Calculated properties

HSE06 gives Cr7NiO12 [R3c, No. 161] a size of the largest magnetic moment inside any chromium atomic sphere of 2.44 μB, a size of the largest magnetic moment inside any nickel atomic sphere of 1.53 μB and a size of the largest magnetic moment inside any oxygen atomic sphere of 0.23 μB.